Simulation summary

one excess Mn atom in hydrogenated a-SiCN at 39 at.% H, charge +3 e, most stable site in each amorphous cell, cell-averaged by r2SCAN meta-GGA (remark: this method missed its lab check; the glass is a bond-switching model; charge or spin leaves the guest in some cells) => d_NN of Mn 1.87 Å